Task: estimate the WC result for lithium nickel dioxide (LiNiO2) (space group P4/mmm, #123).
Answer: density of states within about 0.2 eV of the Fermi level 0.730 states/eV per atom, mean Fermi velocity 3.399 10⁵ m/s and largest spin moment on one atom 0.000 μB

Q: What does WC give for EuPdAgAs2 (space group P4/nmm) (remark: doubtful)?
A: The density of states within about 0.2 eV of the Fermi level is 0.672 states/eV per atom and the spin polarisation near the Fermi level is 50.40 %.

Q: What does PBE+SOC give for rubidium hexabromoantimonate(IV) (Rb2SbBr6) (space group Fm-3m, #225)?
A: The density of states within about 0.2 eV of the Fermi level is 0.330 states/eV per atom.

Task: estimate the r2SCAN meta-GGA result for BaAl4 (space group I4/mmm) (at 6 GPa).
Answer: density of states within about 0.2 eV of the Fermi level 0.234 states/eV per atom

Q: What does DFT (PBE) give for TiAlAs (space group Fdd2)?
A: The density of states within about 0.2 eV of the Fermi level is 0.356 states/eV per atom.

Task: estimate the DFT-LDA result for Ga2SeTe2 (space group R-3m).
Answer: density of states within about 0.2 eV of the Fermi level 0.446 states/eV per atom

Q: What does DFT (PBEsol) give for intermetallic Ag3Zn3InSn (space group Pm, #6)?
A: The density of states within about 0.2 eV of the Fermi level is 0.338 states/eV per atom.

Task: estimate the DFT (PBE) result for intermetallic Mn2FeNi (space group P4/mmm, #123) (remark: doubtful).
Answer: density of states within about 0.2 eV of the Fermi level 1.473 states/eV per atom and mean Fermi velocity 2.531 10⁵ m/s

Task: estimate the DFT (PBEsol) result for Mn2Ni4ZnSi (space group R-3m).
Answer: density of states within about 0.2 eV of the Fermi level 0.619 states/eV per atom, spin polarisation near the Fermi level -23.63 % and largest spin moment on one atom 3.145 μB

Q: What does DFT (PBEsol) give for NaSbP2 (space group Fd-3m, #227)?
A: The density of states within about 0.2 eV of the Fermi level is 0.865 states/eV per atom.

Task: estimate the AM05 result for NaCl-type lanthanum monoantimonide (at p = 1 GPa) (remark: doubtful).
Answer: density of states within about 0.2 eV of the Fermi level 0.162 states/eV per atom

Q: What does AM05 give for intermetallic Ga3Zn (space group Pm-3m, #221)?
A: The density of states within about 0.2 eV of the Fermi level is 0.327 states/eV per atom and the mean Fermi velocity is 15.52 10⁵ m/s.

Task: estimate the DFT-LDA result for NaCl-type tungsten mononitride.
Answer: density of states within about 0.2 eV of the Fermi level 0.617 states/eV per atom and energy relative to the WC type structure 397.3 meV/atom

Q: What does rev-vdW-DF2 give for Cu2ZnSnS4 (space group P4mm) (remark: doubtful: the k-mesh, or the interpolation on it, may be too coarse)?
A: The density of states within about 0.2 eV of the Fermi level is 0.335 states/eV per atom.

Q: What does r²SCAN+rVV10 give for TaWS2Se2 (space group P3m1, #156)?
A: The density of states within about 0.2 eV of the Fermi level is 0.408 states/eV per atom.

Task: estimate the DFT (PBE) result for CdMnTe2 (space group P-3m1).
Answer: density of states within about 0.2 eV of the Fermi level 0.307 states/eV per atom, mean Fermi velocity 3.631 10⁵ m/s, spin polarisation near the Fermi level 12.21 % and largest spin moment on one atom 4.208 μB

Q: What does r2SCAN meta-GGA give for VWS2Se2 (space group P-6m2, #187)?
A: The density of states within about 0.2 eV of the Fermi level is 0.263 states/eV per atom, the spin polarisation near the Fermi level is -46.57 % and the largest spin moment on one atom is 0.970 μB.

Q: What does DFT (PBE) give for Ag2CuAl (space group Pmm2)?
A: The density of states within about 0.2 eV of the Fermi level is 0.325 states/eV per atom.

Q: What does DFT (PBE) give for a 2D sheet of vanadium tin selenide (VSnSe4) (+0.75% in-plane biaxial strain)?
A: The density of states within about 0.2 eV of the Fermi level is 0.498 states/eV per atom, the spin polarisation near the Fermi level is 62.78 %, the largest spin moment on one atom is 0.971 μB, the energy relative to the unstrained cell is 0.831 meV/atom and the mean in-plane stress, positive in tension is 0.538 N/m.

Task: estimate the DFT-LDA result for vanadium aluminium carbide MAX phase (space group P6_3/mmc, #194) (under uniaxial strain of +3% in the [0001] direction).
Answer: density of states within about 0.2 eV of the Fermi level 0.556 states/eV per atom, energy relative to the unstrained cell 9.320 meV/atom and uniaxial stress, positive in tension 8.523 GPa

Task: estimate the DFT-LDA result for ordered NbAs0.25P0.75 (space group Pmm2, #25) ((001) plane strained biaxially by +1%).
Answer: density of states within about 0.2 eV of the Fermi level 0.152 states/eV per atom

Task: estimate the DFT (PBEsol) result for CaF2-type cobalt disilicide ((001) plane strained biaxially by -1.5%).
Answer: density of states within about 0.2 eV of the Fermi level 0.341 states/eV per atom, mean Fermi velocity 7.432 10⁵ m/s, energy relative to the unstrained cell 4.042 meV/atom and mean in-plane stress, positive in tension -3.374 GPa

Task: estimate the r2SCAN meta-GGA result for vanadium cobalt germanide (VCo2Ge) (space group Fm-3m, #225) (at p = 8 GPa).
Answer: density of states within about 0.2 eV of the Fermi level 0.670 states/eV per atom, mean Fermi velocity 2.255 10⁵ m/s, spin polarisation near the Fermi level 99.96 % and largest spin moment on one atom 1.150 μB

Task: estimate the r2SCAN meta-GGA result for cobalt nickel germanide (CoNiGe2) (space group Pmc2_1, #26) ((100) plane strained biaxially by -1%).
Answer: density of states within about 0.2 eV of the Fermi level 0.242 states/eV per atom, energy relative to the unstrained cell 1.647 meV/atom and mean in-plane stress, positive in tension -2.320 GPa